Computed values

Formula & Space group & System & Functional & Remark & Surface energy [J m⁻²] \\
\hline
Zn2PI & Pna21 & (010) surface & r2SCAN+rVV10 & - & 0.53 \\
(1 1 4)-oriented tetragonal CuReO4 surface & I-4 & - & r2SCAN+U+rVV10 & perhaps lowered by a distortion & 0.47 \\
(10-12)-oriented hexagonal BaHgO2 surface & P6_3/mcm & - & r2SCAN+rVV10 & - & 0.69 \\
(10-10)-oriented hexagonal ScZr2N3 surface & P6_3mc & - & r²SCAN & - & 1.98 \\